r²SCAN predicts that Si<sub>7</sub>C (#25) (+2.4% uniaxial strain along [010], other dimensions held) has a ΔE vs. the undeformed cell of 7.141 meV atom⁻¹ and a uniaxial tensile stress (negative in compression) of 5.356 GPa.